formula  space group  method  permittivity at 633 nm (ε1)  permittivity at 633 nm (ε2)
Sc4Ni2RhZn  R-3m, #166  r2SCAN  -1.2  8.6